At the r2SCAN level, palladium diffusing by the vacancy mechanism in ZrB2 (zirconium boride) (space group P6/mmm) (replacing zirconium, with a zirconium-site vacancy as its partner) (remark: not checked against measurements; may not be converged with the cell's size) shows a solute–vacancy binding enthalpy at 0 K (positive when the pair is bound) of 0.16 eV.
At the r2SCAN level, Be migration by the vacancy mechanism in WC (space group P-6m2) (on C's site, paired with a vacancy of C) (remark: not checked against measurements) shows a solute–vacancy binding enthalpy at 0 K (positive when the pair is bound) of 0.36 eV.
According to optB86b-vdW on r2SCAN geometries, chromium diffusing by the vacancy mechanism in ZrSi2 (zirconium disilicide) (space group Cmcm) (Zr-site substitution with a V_Zr partner, c < a < b setting) (remark: not checked against measurements; may not be converged with the cell's size) has a solute–vacancy binding enthalpy at 0 K (positive when the pair is bound) of 0.19 eV.
According to PBEsol on r2SCAN geometries, palladium diffusing by the vacancy mechanism in RuTi (space group Pm-3m) (replacing ruthenium, with a ruthenium-site vacancy as its partner) (remark: not checked against measurements) has a solute–vacancy binding enthalpy at 0 K (positive when the pair is bound) of 0.13 eV.
According to PBEsol on r2SCAN geometries, lanthanum diffusing by the vacancy mechanism in NbN (niobium(III) nitride) (space group P-6m2) (replacing niobium, with a niobium-site vacancy as its partner) (remark: not checked against measurements) has a solute–vacancy binding enthalpy at 0 K (positive when the pair is bound) of 1.60 eV.
According to r2SCAN, Ge migration by the vacancy mechanism in Ni2Al3 (space group P-3m1) (starting from Ge on Ni's site and a vacancy of Ni, whose lowest pair has Ge moved to Al's site) (remark: not checked against measurements; the host rearranges differently round the pair and the lone vacancy) has a solute–vacancy binding enthalpy at 0 K (positive when the pair is bound) of 0.24 eV.
According to PBEsol on r2SCAN geometries, magnesium diffusing by the vacancy mechanism in Ta2AlC (space group P6_3/mmc) (replacing aluminum, with an aluminum-site vacancy as its partner) (remark: not checked against measurements) has a solute–vacancy binding enthalpy at 0 K (positive when the pair is bound) of -0.05 eV.
According to optB86b-vdW on r2SCAN geometries, lanthanum diffusing by the vacancy mechanism in ZrN (zirconium(III) nitride) (space group Fm-3m) (replacing zirconium, with a zirconium-site vacancy as its partner) (remark: not checked against measurements) has a solute–vacancy binding enthalpy at 0 K (positive when the pair is bound) of 0.04 eV.